Calculated properties

formula & method & internuclear separation of the reacting Si–Br bond in the first reactant [Å] & Mayer bond order of the first reactant's reacting silicon–bromine bond & first reactant's Hirshfeld charge on silicon [e] & H–O bond length (reacting bond, second reactant) [Å] & Mayer's bond order for the reacting hydrogen-oxygen bond in the second-listed reactant \\
\hline
reaction of SiBr$_{3}$OH with H$_{2}$O to form SiBr$_{2}$(OH)$_{2}$ and HBr in the gas phase & ωB97X-D3(BJ) & 2.17 & 1.25 & 0.34 & 0.96 & 1.00 \\